Calculated properties

KNaGe2O5 (P21/c), (001) surface by r2SCAN => ionization potential (IP) 4.80 eV
Ruddlesden-Popper Ba2PbO4 (I4/mmm), (001) surface by r2SCAN => ionization potential (IP) 4.06 eV
(001) AgVO₄H₂ surface (C2/c, monoclinic) by r2SCAN+rVV10 => ionization potential (IP) 5.66 eV
(110) SrPoO₃ surface (P2₁2₁2₁, orthorhombic) by r2SCAN => ionization potential (IP) 4.11 eV